DFT results

InGaZnO4 in the amorphous phase, H atom (neighbours Zn at 1.71 Å (which has 3 O), Ga at 1.86 Å (4 O), Zn at 2.02 Å (4 O); nearest O at 2.44 and 2.57 Å) at an O vacancy holding one H (charge +1; as H on metal; the missing O was bonded to 1 Ga and 2 Zn; nearest metals Zn at 1.9 Å, Zn at 2.1 Å, Ga at 2.1 Å, Zn at 2.8 Å and In at 3.3 Å) / r2SCAN (remark: such values missed their lab check, which had only other elements; a learned potential made the glass; includes a lasting rearrangement of the glass; the sign means little, as η is near 1) / ²H NMR quadrupolar coupling parameter C_Q: 0.041 MHz / asymmetry parameter of the nuclear quadrupole interaction: 0.96